DFT results

We ran PBE on ScInO₃ (R32) (-1% biaxial strain in the (0001) plane) and found that its atomic volume is 12.5 Å³ per atom.
We ran PBE+U on Rb₂Sb₂Co₂O₇ (C2/m) and found that its atomic volume is 20.0 Å³ per atom.
We ran rev-vdW-DF2 on Ge2SeTe (Pmn21) and found that its atomic volume is 25.8 Å³ per atom.
When B2 CuZr is calculated with PBE, the atomic volume is 17.5 Å³ per atom.
When W₂MoSi₆ (C222) is calculated with RPBE, the atomic volume is 13.7 Å³ per atom.
When ordered InTe₀.₅Se₀.₅ (R3m) is calculated with r2SCAN+D3(BJ), the atomic volume is 32.6 Å³ per atom.
We ran r2SCAN on CoCuSbP (P3m1) (+2% biaxial strain in the (11-20) plane) and found that its atomic volume is 15.9 Å³ per atom.
We ran PBE on ZrTi3O8 (P1) (-0.5% biaxial strain in the (001) plane) and found that its atomic volume is 12.4 Å³ per atom.